Computed values

* free-standing (110) slab of tetragonal (P42/nmc) ZrO2 with 6 cation layers, indexed in a 3.6 × 3.6 × 5.2 Å basis, double-sided replacement of oxygen with NH, 1 per side per 26 Å² cell: r2SCAN+rVV10 (remark: not checked against measurements; it may have no barrier to the lower form; only metastable) surface stress along the 5.08 Å cell edge (tensile positive) 2.92 N/m, transverse surface stress (90° to the 5.08 Å cell axis, tensile > 0) 5.18 N/m, absolute shear surface stress along the 5.08 Å lattice vector 0.07 N/m